We ran PW91 on an As_S center (site 1 of 2) in S2SeSn2Te [No. 156] (with 25% arsenic) and found that its density of states within about 0.4 eV of the Fermi level is 0.418 states/eV per atom.
When Au2CuSn3 [No. 194] is calculated with r2SCAN+D3(BJ), the density of states within about 0.4 eV of the Fermi level is 0.319 states/eV per atom.